DFT results

Crystal & Case & Theory & Remark & 0 K dissociation energy [eV] \\
\hline
the gas-phase dissociation GeHBr⁻ → GeBr + H⁻ & - & ωB97M-V//ωB97X-D3(BJ) & not checked against measurements & 3.35 \\
CFCl2I⁻(g) → CFClI⁻(g) + Cl(g) & - & ωB97M-V//ωB97X-D3(BJ) & not checked against measurements & 2.46 \\
gas-phase dissociation Mo(NtBu)(NMe2)2⁺ → Mo(NtBu)(NMe2)⁺ + NMe2 & - & ωB97M-V//ωB97X-D3(BJ) & not checked against measurements; a ground state's spin is unsure & 3.74 \\
gas-phase dissociation Ru(CO)4(NCMe)⁻ (in loosely held pieces) → Ru(CO)4⁻ + MeCN & NCMe: acetonitrile & ωB97M-V//ωB97X-D3(BJ) & not checked against measurements & 0.43 \\
GeFCl⁻(g) → GeF⁻(g) + Cl(g) & - & ωB97M-V//ωB97X-D3(BJ) & not checked against measurements & 4.41 \\
gas-phase dissociation SiF3(OMe)⁻ → SiF3⁻ + OCH3 & - & ωB97M-V//ωB97X-D3(BJ) & not checked against measurements; the ion is at best metastable & 2.08 \\
reaction C2F5COF⁺(g) → CF2CFO(g) + CF3⁺(g) & parent molecule: pentafluoropropionyl fluoride & ωB97M-V//ωB97X-D3(BJ) & not checked against measurements & 0.50 \\
InH3(C2H4)⁺(g) dissociating from its rearranged geometry to InH2(C2H4)⁺(g) and H(g) & - & ωB97M-V//ωB97X-D3(BJ) & not checked against measurements & 1.57 \\
gas-phase dissociation GaMe2(OH)⁺ → GaMe2 + OH⁺ & - & ωB97M-V//ωB97X-D3(BJ) & not checked against measurements & 8.48 \\
gas-phase dissociation W(OMe)2⁺ → W(OMe)⁺ + OCH3 & - & ωB97M-V//ωB97X-D3(BJ) & not checked against measurements & 5.59 \\
gas-phase dissociation MgH(vinyl)⁺ → MgH + C2H3⁺ & - & ωB97M-V//ωB97X-D3(BJ) & not checked against measurements & 3.04 \\
gas-phase dissociation CF3OCF=CF2⁺ → CF3O + C2F3⁺ & parent molecule: perfluoro(methyl vinyl ether) & ωB97M-V//ωB97X-D3(BJ) & not checked against measurements; a ground state's spin is unsure & 5.27 \\
gas-phase dissociation (CH2SiH2)3⁺ → C3H11Si3 (SMILES [CH]1[SiH2]C[SiH2]C[SiH2]1) + H⁺ & parent molecule: 1,3,5-trisilacyclohexane & ωB97M-V//ωB97X-D3(BJ) & not checked against measurements & 8.28 \\
NHBr⁻(g, loosely bound complex) → NBr(g) + H⁻(g) & - & ωB97M-V//ωB97X-D3(BJ) & not checked against measurements & 4.27 \\
the gas-phase dissociation RuMeF⁺ → RuF + CH3⁺ & - & ωB97M-V//ωB97X-D3(BJ) & not checked against measurements; unsure, as CCSD(T) disagrees & 3.66 \\
reaction RuF3(OH)⁺(g) → RuF2(OH)⁺(g) + F(g) & - & ωB97M-V//ωB97X-D3(BJ) & not checked against measurements & 2.57 \\
GeH(OH)2⁻(g) → Ge(OH)2⁻(g) + H(g) & - & ωB97M-V//ωB97X-D3(BJ) & not checked against measurements & 2.91 \\
gas-phase dissociation SnCl4(NMe3)⁺ (in loosely held pieces) → SnCl3(NMe3)⁺ + Cl & - & ωB97M-V//ωB97X-D3(BJ) & not checked against measurements & 1.67 \\
gas-phase unimolecular decomposition of the TaOCl3 cation to TaOCl2 + Cl⁺ & - & ωB97M-V//ωB97X-D3(BJ) & not checked against measurements & 6.46 \\
AsH2(CF3)⁻(g) → AsH(CF3)⁻(g) + H(g) & - & ωB97M-V//ωB97X-D3(BJ) & not checked against measurements; the ion is at best metastable & 0.90 \\
loss of CH2 from gas-phase CH2NH2⁺ to form NH2⁺ & parent molecule: aminomethyl radical & ωB97M-V//ωB97X-D3(BJ) & not checked against measurements & 9.27 \\
[Cu(CO)]⁺ → [CO]⁺ + Cu (gas phase) & - & ωB97M-V//ωB97X-D3(BJ) & not checked against measurements & 8.11 \\
the gas-phase dissociation ZnMe(SH)⁻ → ZnMe + SH⁻ & - & ωB97M-V//ωB97X-D3(BJ) & not checked against measurements & 1.47 \\
gas-phase dissociation ScCl3(NCMe)⁺ → ScCl2(NCMe)⁺ + Cl & NCMe: acetonitrile & ωB97M-V//ωB97X-D3(BJ) & not checked against measurements & 1.26 \\